First-principles data

GeSiB5 (#8) by r²SCAN+rVV10 → magnetic moment 0.0 μB/atom
Zn5Ga12O2N14 (#58) by r²SCAN → magnetic moment 0.0 μB/atom
Y3BiAl2O9 (#14) by r²SCAN → magnetic moment 0.0 μB/atom
CaIn2GeN4 (#121) by r²SCAN → magnetic moment 0.0 μB/atom
ZnSnGe4As2 (P-4m2) by r²SCAN+rVV10 → magnetic moment 0.0 μB/atom
CoSc(BO3)2 (#148) by r²SCAN → magnetic moment 0.0 μB/atom
Ru2HfGa (#225) by r²SCAN → magnetic moment 0.0 μB/atom
In16O17 (#8) by r²SCANh → magnetic moment 0.0 μB/atom
HfTaB2 (#38) by r²SCAN → magnetic moment 0.0 μB/atom
ordered In0.25Al0.75As (#31) by r²SCAN+rVV10 → magnetic moment 0.0 μB/atom
TiTa5B12 (#166) by r²SCAN → magnetic moment 0.0 μB/atom
VMnFe2 (#216) by r²SCAN → magnetic moment 1.3 μB/atom
AgInSi2Sb4 (#121) by r²SCAN+rVV10 → magnetic moment 0.0 μB/atom
LaAlN2 (#122) by r²SCAN → magnetic moment 0.0 μB/atom
YSc3O6 (Ia-3) by HSE → magnetic moment 0.0 μB/atom
Fe8NiPd3 (#123) by r²SCAN → magnetic moment 2.1 μB/atom
LiCuPo (#216) by r²SCAN → magnetic moment 0.0 μB/atom
NaGeTaO5 (C2/c) by r²SCAN+rVV10 → magnetic moment 0.0 μB/atom
Hf3ON3 (I-43m) by r²SCANh → magnetic moment 0.0 μB/atom
TcOs2Al3Ge2 (#123) by r²SCAN → magnetic moment 0.0 μB/atom
KIn4(PF6)4Br (#79) by r²SCAN+rVV10 → magnetic moment 0.0 μB/atom
calcium orthostannate (Ca2SnO4) (#26) by r²SCAN → magnetic moment 0.0 μB/atom
HgGa2Se2 (#194) by HSE06+D3 → magnetic moment 0.0 μB/atom
LiTiPtIn (#129) by r²SCAN → magnetic moment 0.0 μB/atom
Bi4WO8Te (#30) by r²SCAN → magnetic moment 0.0 μB/atom
nickel dioxide (NiO2) (#60) by r²SCAN+U+rVV10 → magnetic moment 0.0 μB/atom
In2SiTe (#122) by r²SCAN → magnetic moment 0.0 μB/atom
OsAsS (#4) by r²SCAN+rVV10 → magnetic moment 0.0 μB/atom
Na10CaPdSc6O16 (#12) by r²SCAN → magnetic moment 0.0 μB/atom
K2ZrSi3O9·H2O (#19) by r²SCAN → magnetic moment 0.0 μB/atom
Ac2CuSbSe5 (#62) by r²SCAN+rVV10 → magnetic moment 0.0 μB/atom
Ba2SnSbO6 (Fm-3m) by r²SCAN → magnetic moment 0.0 μB/atom